Calculations on Cr1 N3 Ti2 [I4/mmm] (biaxial ε∥ = -0.75%, (001) plane) with GGA-PBEsol yield an εzz (z normal to the (001) plane) of 0.339 %.
With GGA-PBEsol, we obtain for Fe2 Nb1 Zr3 [P4/mmm] a formation energy per atom of -0.10 eV/atom.
Calculations on Al1 Ga1 N2 [Cm] (biaxial ε∥ = -2.4%, (001) plane) with HSE06@PBE yield a theoretical bandgap of 4.46 eV.
With r2SCAN meta-GGA, we obtain for La2TiAlSe6 [Fm-3m] a cell volume per atom of 24.0 Å³ per atom.
With MACE-MPA-0 (machine-learned potential), we obtain for Pb1 Se2 [Pnma] (remark: doubtful: it relaxed to a cell whose proportions differ from the given one's by over 8%) a formation energy per atom of -0.30 eV/atom.
Calculations on Sr8Ir4Fe3Co [R3m] with r2SCAN meta-GGA yield a cell volume per atom of 31.0 Å³ per atom.
With evGW@r2SCAN, we obtain for I2 Zn1 [R-3m] a theoretical bandgap of 3.62 eV. In experiments on I2 Zn1 (I41/acd), the band gap is 4.75 eV.
With MACE-MPA-0+D3(BJ) (machine-learned potential), we obtain for Hg2 Na1 Sb2 Tl1 [P-3m1] an elastic stiffness constant C44 of 16.08 GPa, a Poisson's ratio (Voigt–Reuss–Hill average) of 0.302, a polycrystalline longitudinal sound velocity of 2.317 km/s, a polycrystalline transverse sound velocity of 1.234 km/s and a Debye temperature from elastic constants of 136.2 K.
Calculations on SrGeV2O8 [P-3] with HSEsol yield a theoretical bandgap of 4.70 eV.
With r2SCAN meta-GGA, we obtain for Mo1 N2 W1 [P-6m2] a Debye temperature from elastic constants of 559.8 K.
With r2SCAN+D3(BJ), we obtain for α-MoB2 [P6/mmm] (biaxial ε∥ = -1.5%, (11-20) plane) a theoretical bandgap of 0.00 eV. Experiment gives unstrained MoB2 (hexagonal, P6/mmm) a band gap of 0 eV (metallic, no gap).
With r2SCAN meta-GGA, we obtain for Hg6 S1 Se2 Te3 [Pmm2] a lowest optical-branch frequency at the BZ center (negative for an imaginary mode) of 11.48 1/cm.